DFT results

## GeTiO4 [Cmmm]
BLYP results
formation energy: -2.46 eV/atom

## HfSn3S8 [Pmmm]
SevenNet-l3i5 (machine-learned potential) results
formation energy: -0.40 eV/atom

## AlBN2 [Amm2]
MACE-MPA-0 (machine-learned potential) results
remark: doubtful: it includes the strain energy of another functional's geometry
formation energy: -0.82 eV/atom

## WAsSe4 [I41/a]
PBE results
remark: doubtful: it includes the strain energy of another functional's geometry
formation energy: 0.10 eV/atom

## Ga2AlSbAs2 [P3m1]
r²SCAN results
remark: doubtful: it includes the strain energy of another functional's geometry
formation energy: -0.40 eV/atom

## Ba2MnHgS4 [P4/mmm]
PBE results
formation energy: -1.22 eV/atom

## Al6N3P2As [P3m1]
TPSS results
remark: doubtful: it includes the strain energy of another functional's geometry
formation energy: -0.67 eV/atom

## AlB2N3 [R32]
rVV10 results
formation energy: -0.87 eV/atom

## MgZnSe2 [P4/mmm]
PBE results
formation energy: -0.81 eV/atom

## Y2ScInN4 [R3m]
MACE-MPA-0 (machine-learned potential) results
formation energy: -1.25 eV/atom

## Sb4SeTe5 [Cm]
vdW-DF-C09 results
formation energy: -0.11 eV/atom

## Al2SeS [P-6m2]
r²SCAN results
remark: doubtful: it includes the strain energy of another functional's geometry
formation energy: -0.92 eV/atom